Simulation summary

GaRuSbO6 in P42nm; DFT-r2SCAN (remark: without LO-TO splitting); highest-frequency Γ mode without LO–TO splitting 785 cm⁻¹
Ag7ScF12 in R-3; DFT-r2SCAN (remark: without LO-TO splitting); highest-frequency Γ mode without LO–TO splitting 493 cm⁻¹
Y2Cu2O5 in Pnma; DFT-r2SCAN (remark: without LO-TO splitting); highest-frequency Γ mode without LO–TO splitting 722 cm⁻¹
Cs3LaI6 in P4_2/m; r2SCAN+rVV10 (remark: without LO-TO splitting); highest-frequency Γ mode without LO–TO splitting 145 cm⁻¹